* NH2NH(ads) on Cl-precovered Ru(0001) with an Cl areal density of 5.9 × 10^14 cm⁻², supercell area of 1.02 nm²: rev-vdW-DF2 closest N(ads)–Ru(surf) contact 2.08 Å, max. N-H bond length (adsorbate) 1.04 Å, d_N–N of the adsorbed species 1.44 Å